According to r2SCAN, Pd2Co3Pt2Ni in I-4m2 (-0.75% biaxial strain in the (100) plane) (remark: doubtful: the cells may differ in a second way, such as a distortion that only some of them made, so their differences needn't come from the stated change) has a DOS within ~0.2 eV of EF of 0.781 states/eV per atom.

At the HSE06 level, Zr6CuBi2 in P-62m shows a volume per atom of 22.2 Å^3/atom.